compound & symmetry & system & theory & result \\
\hline
KTlO & C2/m & -2.4% uniaxial strain along [010] & evGW@r2SCAN & calculated minimum vertical band gap 3.123 eV \\
Ti2TaVN2 & P4mm & -1.5% biaxial strain in the (100) plane & r2SCAN meta-GGA & reflectance R at λ = 589 nm 54.17 %; n at 589 nm 2.860; n at 193 nm 1.739 \\
intermetallic Fe$_5$Ga & P4/mmm, #123 & - & PET-OMat-S (machine-learned potential) & second-order elastic constant C$_{44}$ 92.17 GPa; isotropic Poisson ratio (VRH) 0.295 \\
titanium platinum boride Ti$_2$Pt$_6$B & Fm$\bar{3}$m, #225 & - & WC & magnetic moment per atom 0.29 μ_B/atom \\
intermetallic Ta$_8$Ru$_3$Cu & P4/mmm, #123 & - & MACE-MPA-0 (machine-learned potential) & volume 16.5 Å³ per atom \\
Pb$_2$Y$_2$ZnW$_2$O$_{12}$ & R$\bar{3}$, #148 & - & DFT (PBEsol) & theoretical density 8.528 g/cc; avg. NN distance r$_{NN}$ 2.028 Å; cell parameter a 5.580 Å; cell length c 26.38 Å; average distance from the Y site to its 9 nearest neighbors 2.464 Å \\
Ta3Zr2CN4 & P3m1 & - & DFT-LDA & enthalpy of formation -1.36 eV atom⁻¹ \\
intermetallic VZnGa & P6$_3$/mmc, #194 & - & PBEsol+SOC & electronic density of states near the Fermi level (within about 0.2 eV) 0.625 states/eV per atom; highest spin moment of any atom 0.940 μB; largest magnitude of the atomic orbital moment μ$_L$ 0.013 μB \\